## GaCdSbS [R3m, No. 160]
HSE06 results
formation energy: -0.49 eV/atom

## Rh$_{8}$Ge [I4/mmm, No. 139]
r2SCAN+rVV10 results
formation energy: -0.06 eV/atom

## Sn$_{3}$Hf$_{2}$Se$_{10}$ [C2/m, No. 12]
MS-PBEl results
remark: doubtful: it includes the strain energy of another functional's geometry
formation energy: -0.67 eV/atom

## SnInHf [Cmcm, No. 63]
PBEsol results
formation energy: -0.27 eV/atom

## Hf$_{2}$NbV$_{3}$N$_{6}$ [P3m1, No. 156]
MACE-MPA-0 (machine-learned potential) results
formation energy: -1.26 eV/atom

## V4AuAlC2 [P-6m2]
OFR2 results
formation energy: -0.53 eV/atom

## MoZr$_{4}$N$_{5}$ [R$\bar{3}$m, No. 166]
PET-OMat-S (machine-learned potential) results
formation energy: -1.49 eV/atom

## C$_{7}$H$_{6}$BrN$_{3}$O$_{4}$S$_{2}$ [P1, No. 1]
r2SCAN+D3(BJ) results
formation energy: -0.35 eV/atom